First-principles data

At the HSE06 hybrid DFT level, Ta at an interstitial site in InP (remark: a lower state may be missing; a charge may not be stable; this method missed its lab check) shows a q_max (stable charge states) of 5 e.

At the r2SCAN with HSE06 band edges level, C-site Ba in 3C-SiC (remark: a further charge may be stable) shows a q_max (stable charge states) of 4 e and a lowest value of q among the stable charge states of 0.00 e.

According to r2SCAN with HSE06 band edges, In-site Mo in monoclinic InAl7N8 (Cm, no. 8) (atomically ordered alloy) has a q_max (stable charge states) of 3 e and a lowest value of q among the stable charge states of -1 e.

At the r2SCAN with HSE06 band edges level, S on O's site in rutile TiO2 (P42/mnm) (remark: a further charge may be stable; a charge may not be stable) shows a q_max (stable charge states) of 6 e and a lowest value of q among the stable charge states of 0.00 e.

According to r2SCAN+rVV10 with HSE06 band edges, Zr on W's site in 2H-WSe2 (P63/mmc) (remark: a lower state may be missing) has a q_max (stable charge states) of 0.00 e.

According to HSE06 hybrid DFT, P at an interstitial site in 2H-MoSe2 (remark: a lower state may be missing; a further charge may be stable; this method missed its lab check) has a q_max (stable charge states) of 0.00 e and a lowest value of q among the stable charge states of -1 e.

According to DD-RSH-CAM, F on S's site in wurtzite CdS (P63mc) (remark: this method missed its lab check) has a q_max (stable charge states) of 1 e and a lowest value of q among the stable charge states of -1 e.

At the r2SCAN with HSE06 band edges level, Zr-site In in triclinic HfZrO4 (P-1, no. 2) (atomically ordered alloy) (remark: this method missed its lab check) shows a q_max (stable charge states) of 1 e and a lowest value of q among the stable charge states of -1 e.

At the DD-RSH-CAM level, Rh on Mo's site in 2H-MoS2 (P63/mmc) shows a q_max (stable charge states) of 1 e.

At the r2SCAN with HSE06 band edges level, O-site Cl in t-ZrO2 (remark: a further charge may be stable; this method missed its lab check) shows a q_max (stable charge states) of 1 e and a lowest value of q among the stable charge states of -1 e.

According to r2SCAN with HSE06 band edges, Ti at an interstitial site in monoclinic HfO2 (P21/c, no. 14) (remark: a lower state may be missing) has a q_max (stable charge states) of 4 e and a lowest value of q among the stable charge states of -2 e.

According to r2SCAN with HSE06 band edges, Ga-site Si in alpha-Ga2O3 (R-3c, no. 167) (remark: this method missed its lab check) has a q_max (stable charge states) of 1 e and a lowest value of q among the stable charge states of 0.00 e.